First-principles data

We ran HSE06 on r2SCAN+rVV10 geometries on P21/c Hf0.5Zr0.5O2 with 3.12% of the cations replaced by Sr, charge-balanced by O vacancies at 1.56% site concentration (+1% biaxial strain relative to the polar phase's (001) plane, lowest-energy orientation for this phase, one Zr16Hf15SrO63 SQS cell) (remark: not checked against measurements) and found that its relative energy (polar Pca2_1 film = 0) is -46.2 meV per formula unit.
We ran HSE06 ΔSCF on r2SCAN+rVV10 geometries on an N atom (bonded to 2 C and Si) of intact adsorbed SiMe2(NMe2)2 on HfO2(001) (monoclinic, clean surface) (coverage = 0.95/nm2) (remark: its lab check passed, but had no case like this; the surface is metastable, as it has a lower form; a bond of the surface opens) and found that its N 1s core-level binding energy (CLBE, from the surface's pre-adsorption vacuum level, aligned to one measured peak) is 404.13 eV.
We ran r2SCAN meta-GGA on a N self-interstitial paired with a S substitutional on N (N_{i}–S_{N}) in hexagonal GaN (lowest formation energy configuration for each q) (remark: the pair may not be bound; not checked against measurements) and found that its donor level (+1/0) above Ev is 0.62 eV, its pressure coefficient of ε(+1/0) − EV is -3 meV/GPa and its pressure derivative of the (+1/0) level depth below the conduction-band minimum is 38 meV/GPa.
We ran rev-vdW-DF2 on the band of the rock of CH3 bonded to Si (mixed with the antisymmetric Si-C stretch of CH3 bonded to Si; the 2nd highest in wavenumber of 3 such; 2 modes per cell) at the reacting site after the step O-H* + SiMe3(NMe2) → O-SiMe3* + HNMe2 on β-Si3N4(0001) with OH and NH coverages of 6.0 and 6.0 nm⁻² (cell area 1.5 nm²) (remark: such values missed their lab check in r2SCAN+rVV10; the product may have lower forms) and found that its harmonic vibrational frequency (intensity-weighted average) is 750 cm-1.
We ran r2SCAN+rVV10 on the band of the antisymmetric deformation of CH3 bonded to three Mo (mixed with the umbrella of CH3 bonded to three Mo; the lower in wavenumber of 2 such; one mode per cell) at the reacting site before the step Me* → CH2* + H* (earlier: Me is adsorbed alone) on bare Mo(110) (1.1 nm² cell) (remark: not checked against measurements) and found that its out-of-plane IR intensity per cell is 4.0 km/mol.
We ran rev-vdW-DF2 on the band of the Si-O stretch of O bonded to Hf and Si (mixed with the Si-O stretch of OH bonded to Si; the higher in wavenumber of 2 such; one mode per cell) at the reacting site after the step O-H* + (O)2Hf(C5H5)(NMe2)* → (O)3Hf(C5H5)* + HNMe2 (earlier: HfCp(NMe2)3 binds at O-H and loses NMe2 as HNMe2, then the grafted group loses NMe2 as HNMe2 to another O-H) on a-SiO2 surface at a coverage of 4.1 OH/nm² (cell area 1.5 nm²) (remark: not checked against measurements; one small patch, and a learned potential made the glass; the product may have lower forms) and found that its out-of-plane IR intensity per cell is 21 km/mol.
When gallium substituting for tin in a free-standing black-phosphorus-like puckered SnSe monolayer is calculated with r2SCAN+rVV10 (remark: such values missed their lab check), the transition level (+1/−1) above Ev is 0.63 eV, the transition level (+1/−1) below Ec is 0.76 eV and the ε(+1/-1) − E_vac is -4.03 eV.
When Er-substituted polar orthorhombic HfO2 with Er on 6.25% of cation sites and 1.56% of the O sites vacant to compensate it (-2% biaxial strain relative to the polar phase's (001) plane, lowest-energy orientation for this phase, one Hf30Er2O63 SQS cell) is calculated with DFT-LDA (remark: not checked against measurements; 4f levels left out), the computed energy band gap (counting any defect levels) is 3.40 eV.
When a Cl substitutional on O paired with a Ca substitutional on Al (Cl_{O}–Ca_{Al}) in α-Al2O3 [R-3c] (charge +2, spin 1, about C1 symmetry, nucleus: Ca with 7 O at 2.09 to 2.84 Å and 1 Cl at 2.50 Å, part of the defect, 4.04 Å from the atom with the most spin) is calculated with DD-PBE0 on HSE06 geometries, the ⁴³Ca quadrupolar coupling constant CQ is -3.93 MHz and the Voronoi spin population of the atom is 0.029 electrons.
We ran RPBE on a 2-atom Bi cluster on H-terminated Ru(0001), H in fcc sites at full monolayer coverage (most stable configuration found, no reaction with the surface) (remark: the same calculation in r2SCAN+rVV10 missed its lab check; includes the adatoms' reaction with the surface's H) and found that its binding energy per atom relative to isolated adatoms (positive = bound) is -0.06 eV and its single-atom removal energy, referenced to an isolated adatom on the surface is -0.13 eV.
We ran HSE06 (relaxed in HSE06) on interstitial hydrogen in amorphous indium tin oxide (In:Sn = 9:1) (Δμ = 0 relative to ½H2, EF = CBM, sample 6 with 153 atoms) (remark: a learned potential made the glass; not checked against measurements; includes a lasting rearrangement of the glass) and found that its formation energy E_f at the most favorable site for OH with two neighboring trapped electrons at charge -1 is 0.23 eV.
We ran r2SCAN meta-GGA on an O atom (bonded to 2 In and 1 Ga; 3.26 Å from the defect) at an O vacancy (charge 0; the missing O was bonded to 1 In, 1 Ga and 2 Zn; nearest metals In at 1.5 Å, Zn at 1.8 Å, Ga at 2.0 Å, Zn at 2.5 Å and Ga at 3.6 Å) in amorphous In-Ga-Zn-O (In:Ga:Zn = 1:3:2) (remark: such values missed their lab check; a learned potential made the glass) and found that its ¹⁷O quadrupolar coupling constant C_Q is 5.03 MHz and its quadrupolar asymmetry is 0.55.
We ran ωB97M-V/SMD//B3LYP-D4 on neutral Al–O bond hydrolysis in AlCl2(H2O)–OAl(OH)2(H2O) (Al2O3 cluster model) in water (3 extra explicit H2O, pure water, hydrolysis reaction) (remark: this method missed its lab check; the change with temperature is unreliable; the metal has fewer neighbors than in many solids, so may react far more easily than its film; the metal may hold too few waters; ωB97M-V's barriers on metals are below measured ones; forms with a further bridge, which can be much lower, were left out) and found that its activation free energy at 80 °C (largest rise from the reactants or any earlier minimum) is 47.9 kJ/mol, its log10 of the per-bond transition state theory rate in s⁻¹ at 80 °C in pure H2O is 5.8, its activation free energy at 160 °C (largest rise from the reactants or any earlier minimum) is 48.4 kJ/mol and its log10 of the per-bond transition state theory rate in s⁻¹ at 160 °C in pure H2O is 7.1.
We ran r2SCAN + T-matrix and Boltzmann transport on Pd on Si's site in 4H-SiC [P63mc] (4H polytype, hexagonal (h) Si site, charge +2, no free-carrier scattering, 1e20 defects/cm³, averaged over directions) (remark: this method missed its lab check on dopants that give free carriers; the defect's scattering is probably a little low) and found that its lattice thermal conductivity (T = 300 K, boundary mean free path Λb = 20 nm) is 24.7 W/mK, its lattice thermal conductivity (T = 300 K, boundary mean free path Λb = 100 nm) is 51.8 W/mK and its lattice thermal conductivity (T = 300 K, boundary mean free path Λb = 1000 nm) is 84.3 W/mK.
When the etch step (*Si)SiCl3 + Br(g) → *Si• + SiBrCl3(g) (Br• breaking the last Si-Si back bond; once the site has reacted with 2 Cl2) on Si(100)-(2×1):Cl with one Cl on each dimer atom (1.18 nm² surface cell) is calculated with transition-state theory on r2SCAN+rVV10 (remark: this method missed its lab check on barriers; a lower path may exist; includes the strain of a crowded layer; semilocal DFT tends to lower or remove radicals' barriers), the log10 of the rate constant (s⁻¹) from the adsorbed state at 25 °C is 3.2, the log10 of the rate constant (s⁻¹) from the adsorbed state at 250 °C is 7.3 and the log10 of the rate constant (s⁻¹) from the adsorbed state at 600 °C is 9.4.
We ran LAK on r2SCAN geometries on a Zn atom (bonded to 4 O; 3.54 Å from the defect) at two interstitial H from a split H2 (charge 0; as one H on metal and a hydroxyl; the metals nearest to either H are Zn at 1.7 Å, Zn at 1.7 Å, Zn at 2.3 Å, Zn at 2.4 Å and Zn at 2.6 Å) in amorphous In-Zn oxide (In:Zn = 1:5) (remark: such values missed their lab check; a learned potential made the glass) and found that its ⁶⁷Zn quadrupolar coupling constant C_Q is -16.1 MHz.
When the •Ge≡Ge3 defect near the HfO2/Ge(001) interface (0.7 Å into the Ge from interface 2, the lower (001) face of Ge against HfO2, total charge 0, reaction: Ge-H + H′2 → Ge-H′ + HH′) is calculated with r2SCAN+rVV10 (remark: one path at one site in one model; an end point may not be fully relaxed; the path dips below its start; not checked against measurements), the energy change of the reaction (products minus reactants) is 0.00 eV.
We ran HSE06 on r2SCAN geometries on a Zn atom (with a share of the trapped electrons; neighbours O at 1.99, 2.00 and 2.12 Å; nearest metal Ga at 2.43 Å; 2.71 Å from the defect) at interstitial H (charge -1; as a hydroxyl; nearest metals Zn at 2.4 Å, Zn at 2.6 Å, Zn at 2.7 Å, Zn at 2.7 Å and Zn at 2.7 Å) in amorphous gallium-zinc oxide (1:5 Ga:Zn) (remark: such values missed their lab check; a learned potential made the glass; metals trap two of the electrons, and in HSE06 such forms are almost never as stable as charge +1; includes a lasting rearrangement of the glass) and found that its ⁶⁷Zn quadrupolar coupling constant C_Q is -22.6 MHz and its quadrupolar asymmetry is 0.78.
We ran r2SCAN meta-GGA on Ag3Sn [Pmmn] (D0a structure, axes b < c < a, in tension along [100], other stresses relaxed) and found that its true axial stress σt under 1% tensile strain is 0.66 GPa, its true axial stress σt under 2.5% tensile strain is 1.45 GPa, its true axial stress σt under 5% tensile strain is 2.26 GPa, its true axial stress σt under 7.5% tensile strain is 2.56 GPa, its true axial stress σt under 8.8% tensile strain is 2.70 GPa and its true axial stress σt under 9.3% tensile strain is 2.75 GPa.
When interstitial chlorine in amorphous indium gallium oxide (In:Ga = 2:1) (site where it relaxes to chloride at q = -1, with Cl–In bonds of 2.49 and 2.86 Å, Fermi level at the CBM, referenced to ½Cl2) is calculated with HSE06 hybrid DFT (remark: a learned potential made the glass; not checked against measurements; one site in one model), the E^f (q = -1) is -0.53 eV.
We ran DD-PBE0 on HSE06 geometries on a Zn substitutional on Ga paired with an In substitutional on Ga (Zn_{Ga}–In_{Ga}) in β-Ga2O3 (charge 0, spin 1/2, on the Ga site with 4 O at a mean 1.84 Å and the Ga site with 6 O at a mean 2.00 Å, about Cs symmetry, nucleus: Ga with 6 O at 1.88 to 2.10 Å, 4.35 Å from the atom with the most spin, mean of 2 alike) (remark: the sign means little, as η is near 1) and found that its ⁶⁹Ga quadrupolar coupling constant CQ is -17.5 MHz.
We ran HSE06 ΔSCF on r2SCAN geometries on the O atom (of those within 4 Å) whose 1s level changes most at an O vacancy holding one H (charge -1; with two electrons trapped on metals) in amorphous gallium-zinc oxide (1:2 Ga:Zn) (remark: not checked against measurements; a learned potential made the glass; without the cell's charged background, about 0.2 eV higher per unit of positive charge; some sites may ionize in a larger cell; some sites include a lasting rearrangement of the glass; most sites are probably less stable than at charge +1) and found that its avg. ΔBE(O 1s) (23 sites, vs. mean O BE of the defect-free film) is -0.37 eV, its lowest O 1s core-level shift among 23 sites, relative to the mean O 1s binding energy of the defect-free film is -0.96 eV, its ΔBE(O 1s) relative to the O mean in the defect-free film (max of 23 sites) is 0.19 eV, its average O 1s binding energy of the 7 sites bonded to 1 Ga and 2 Zn minus the average for O in the defect-free film is -0.45 eV, its average O 1s binding energy of the 6 sites bonded to 1 Ga and 3 Zn minus the average for O in the defect-free film is -0.23 eV and its mean shift in O 1s core-electron binding energy (ΔCEBE) across the 6 sites whose first coordination shell is 4 Zn, measured from the O average in the defect-free film is -0.42 eV.
When the cleavage of the Si–Si bond in the Si cluster model SiH2(SiH3)-SiH3 by aqueous OH⁻ (no further explicit solvent waters, etchant at 1 M, associative pathway) is calculated with ωB97M-V/SMD//B3LYP-D4 (remark: this method missed its lab check; with so few waters the barrier may be far off), the ΔE‡_elec(gas) contribution to ΔG‡ (25 °C) is -105.4 kJ/mol, the continuum solvation contribution to the Gibbs energy of activation at 25 °C is 98.1 kJ/mol, the ΔZPE‡ at 25 °C is 7.0 kJ/mol, the thermal correction to ΔH‡ at 25 °C (ZPE not included) is -1.5 kJ/mol and the ΔG‡ − ΔH‡ at 25 °C (entropic term, −TΔS‡) is 30.1 kJ/mol.
We ran r2SCAN meta-GGA on GaAlAs2 (space group P-4m2) with 6.25% of the As atoms replaced by Si (1.4×10²¹ cm⁻³) (long-range-ordered alloy, regularly spaced neutral dopants, constrained to the pristine r2SCAN cell, no SO coupling) (remark: the same calculation in HSE06 missed its lab check) and found that its computed change in the gap between the host-like VBM and CBM on doping is -0.088 eV.
We ran r2SCAN meta-GGA on an O atom (neighbours In at 2.08 Å (which has 5 O), In at 2.20 Å (6 O), In at 2.22 Å (5 O), In at 2.34 Å (5 O); 2.47 Å from the defect) at an O vacancy (charge +2; the missing O was bonded to 3 In and 1 Zn; nearest metals In at 2.2 Å, In at 2.4 Å, Zn at 2.7 Å, In at 2.7 Å and Zn at 2.9 Å) in amorphous In-Ga-Zn-O (In:Ga:Zn = 3:1:1) (remark: such values missed their lab check; a learned potential made the glass) and found that its ¹⁷O quadrupolar coupling constant C_Q is -2.36 MHz and its quadrupolar asymmetry is 0.26.
When the reaction PH3(g) + Cl* → PH2* + HCl(g) (exchange with a surface group; the molecule's H atom bonds to the surface group's Cl atom, and the rest of the molecule stays on the surface) at a surface Ga atom on otherwise bare GaP(110) surface (one P neighbour carrying H, 1.25 nm² slab cell) is calculated with r2SCAN+rVV10 (remark: the saddle may be that of another motion), the zero-point energy correction to the activation barrier from the adsorbed state is -0.06 eV and the ΔZPE‡ relative to the separated reactants is 0.03 eV.
When a single MoSe2 sheet placed on a single polar sheet of CuBiP2Se6 (2×2 MoSe2 on the Cu-free side of a 1×1 polar layer, the latter strained to match with its dipole pointing away from the interface) is calculated with rev-vdW-DF2 (remark: not checked against measurements; sensitive to the choice of valence shells), the interlayer cohesive energy is 17.53 meV/Å^2 and the distance from the top atomic plane of the lower layer to the bottom atomic plane of the upper layer is 3.350 Å.
We ran LAK ΔSCF on r2SCAN geometries on an In atom (neighbours O at 2.09, 2.23, 2.24, 2.34 and 2.58 Å; H at 1.83 Å; nearest metal In at 3.19 Å; 1.83 Å from the defect) at an O vacancy with one H 3.3 Å away (charge -1; as H on metal; the missing O was bonded to 3 In; the metals nearest to the vacant site are In at 1.4 Å, In at 1.9 Å, In at 2.3 Å, In at 3.1 Å and In at 3.8 Å) in non-crystalline In2O3 (remark: not checked against measurements; a learned potential made the glass; metals trap two of the electrons, and in HSE06 such forms are almost never as stable as charge +1; without the cell's charged background, about 0.2 eV higher per unit of positive charge) and found that its indium 3d core-level binding energy minus its mean value in the film without defects is 0.17 eV.
We ran ωB97M-V with measured sublimation enthalpies and rev-vdW-DF2's formation energy of the solid on the reaction Cu(hfac)(cod)(g) + 3 Al(C2H5)3(g) → CuAl2(s) + Al(C2H5)2(hfac)(g) + cod(g) + 7 C2H4(g) + 7/2 H2(g) (cod: 1,5-cyclooctadiene, hfac: hexafluoroacetylacetonate) (remark: this method missed its lab check) and found that its enthalpy of reaction at 298 K is 3.35 eV.
We ran r2SCAN+rVV10 on rescaled r2SCAN geometries on Ar trapped at a vacancy of Al in ScAl [Pm-3m] (Ar next to 8 Sc and 1 Al, including the vacancy's formation, Ar taken from Ar gas, removed Al referred to the pure element) (remark: not checked against measurements) and found that its heat of solution without zero-point correction is 5.48 eV and its energy of solution corrected for zero-point vibrations using r2SCAN frequencies is 5.51 eV.
When HfC [Fm-3m] (in tension along [111], other stresses relaxed) is calculated with r2SCAN meta-GGA (remark: past the first instability in r2SCAN), the min. phonon freq. (17.5% tensile strain, small-supercell q-points, excl. Γ acoustic modes, imaginary if < 0) is -1.00 THz, the min. phonon freq. (20% tensile strain, small-supercell q-points, excl. Γ acoustic modes, imaginary if < 0) is -1.69 THz and the min. phonon freq. (30% tensile strain, small-supercell q-points, excl. Γ acoustic modes, imaginary if < 0) is -2.98 THz.
We ran HSE06 on r2SCAN geometries on an O atom (bonded to 1 In, 1 Ga and 1 Zn; 2.93 Å from the defect) at an O vacancy holding one H (charge +1; as H on metal; the missing O was bonded to 2 Ga and 1 Zn; nearest metals Ga at 1.8 Å, Ga at 1.8 Å, Zn at 2.6 Å, Zn at 3.2 Å and Ga at 3.4 Å) in amorphous In-Ga-Zn-O (In:Ga:Zn = 1:3:6) (remark: such values missed their lab check; a learned potential made the glass) and found that its ¹⁷O quadrupolar coupling constant C_Q is 4.93 MHz.